HSE gives Pt4AuSn(001) (P2_1/m) (13.8 Å thick layer) a calculated VBM–CBM gap of 0.0 eV.
r²SCAN gives the (110) surface of VPd (Pnma) (5.9 Å film) (remark: doubtful) a calculated VBM–CBM gap of 0.0 eV.
r²SCAN predicts that Ca3RhCu(001) (Pmmn) (19.4 Å thick layer) has a calculated VBM–CBM gap of 0.0 eV.
HSE predicts that MgCu3S2Te2 (C2) has a calculated VBM–CBM gap of 0.0 eV.
optPBE-vdW predicts that MoCoNi2Si5(010) (Imm2) (3.8 Å thick layer) has a calculated VBM–CBM gap of 0.0 eV.
r²SCAN predicts that Al2O3 (P2_1/c) has a calculated VBM–CBM gap of 5.2 eV. Experimentally, Al2O3 (α, R-3c) has a band gap of 8.8 eV (direct).
HSE12s gives Ti3Co2Si3 (Cmcm) a calculated VBM–CBM gap of 0.0 eV.
HSE gives Ti2Nb(001) (I4/mmm) (8.7 Å thick layer) a calculated VBM–CBM gap of 0.0 eV. As measured, bulk Ti2Nb (phase not stated) has a band gap of 0 eV (a metal, no gap).
HSEsol gives Zr6Al2InN3 (Cmcm) a calculated VBM–CBM gap of 0.0 eV.
r2SCAN+rVV10+SOC predicts that IrBiS(100) (Pca2_1) (9.2 Å thick layer) has a calculated VBM–CBM gap of 0.0 eV.
r2SCAN+SOC predicts that Mg3Hf3Zr(0001) (P6_3/m) (12.3 Å thick layer) has a calculated VBM–CBM gap of 0.0 eV.
r²SCAN predicts that MgHgZnS3(010) (Imm2) (8.0 Å thick layer) has a calculated VBM–CBM gap of 1.9 eV.
HSE predicts that In3AlGaPAs4 (C2) has a calculated VBM–CBM gap of 1.1 eV.
HSE gives BaCoO2 (P3121) a calculated VBM–CBM gap of 2.2 eV.
HSEsol gives Pd2Se3(010) (Pbcn) (9.8 Å thick layer) a calculated VBM–CBM gap of 0.0 eV.
HSE predicts that ordered HgSe0.5Te0.5 (P3m1) has a calculated VBM–CBM gap of 0.0 eV.
HSE gives a film with its surfaces parallel to the (110) planes of CaSnO3 (roughly 12 angstroms thick, using the ordered phase's crystallographic axes) a calculated VBM–CBM gap of 3.1 eV.
HSE predicts that the (100) surface of BeCu2Br4 (I-42m) (14.0 Å film) has a calculated VBM–CBM gap of 3.8 eV.
N12 gives Hf5NbFe4(101) (P4/mmm) (6.1 Å thick layer) a calculated VBM–CBM gap of 0.0 eV.
HISS gives MnPdO4 (C2/m) (remark: not the ground state) a calculated VBM–CBM gap of 3.4 eV.
DFT-LDA predicts that the (110) surface of PbSn2SSe2 (I4/mmm) (8.9 Å film) has a calculated VBM–CBM gap of 0.3 eV.
HSE gives the (110) surface of MnNi2Al3 (P4/mmm) (4.0 Å film) a calculated VBM–CBM gap of 0.0 eV.
HSE predicts that the (10-11) surface of Co4Pd (R-3m) (4.4 Å film) has a calculated VBM–CBM gap of 0.0 eV.
HSE03 gives the (101) surface of La2Sb (P4/nmm) (4.1 Å film) a calculated VBM–CBM gap of 0.0 eV. Experiment gives bulk La2Sb (I4/mmm) a band gap of 0 eV (a metal, no gap).
DFT-LDA gives MgAgCl3(10-10) (P-31m) (5.7 Å thick layer) a calculated VBM–CBM gap of 3.3 eV.
HISS predicts that Cu2CoBr4(101) (I-42m) (9.9 Å thick layer) has a calculated VBM–CBM gap of 3.7 eV.
GGA-PBEsol gives Zn3CdSSe2Te (Pm) a calculated VBM–CBM gap of 0.4 eV.
HSE predicts that inverse Heusler Fe2CoGe has a calculated VBM–CBM gap of 0.0 eV.
PBEsol+DMFT predicts that a film with its surfaces parallel to the (10-10) planes of MgIr2Sn2 (thickness t ≈ 12 Å (ordered-cell indices), Ru substitution at the outermost Ir sites) has a calculated VBM–CBM gap of 0.0 eV.
r²SCAN gives SrNbO3 (Pnma) a calculated VBM–CBM gap of 0.0 eV.
HSE gives AgSn2Sb (R-3m) a calculated VBM–CBM gap of 0.0 eV.
HSE predicts that Mg2Hf2Pt3(10-11) (R-3m) (3.9 Å thick layer) has a calculated VBM–CBM gap of 0.0 eV.